First-principles data

Formula, Method, Remark, "200 °C forward rate constant, log10(k/s⁻¹)", "300 °C forward rate constant, log10(k/s⁻¹)", "400 °C forward rate constant, log10(k/s⁻¹)", "log10 of the reverse rate constant in s⁻¹ at 300 °C, per site at unit coverages"
RuO(OH)(ads) → RuO₂(ads) + H(ads) on the Ru(0001) surface, harmonic transition-state theory on optB88-vdW//rev-vdW-DF2, the same calculation in rev-vdW-DF2 missed its lab check on barriers, 4.0, 5.6, 6.7, 5.1
Mo(111): cyclo[C(CC)CHCH(O)CHCHCH]* → cyclo[C(CC)CCH(O)CHCHCH]* + H*, harmonic transition-state theory on rev-vdW-DF2, this method missed its lab check on barriers, 7.0, 8.1, 8.8, 4.2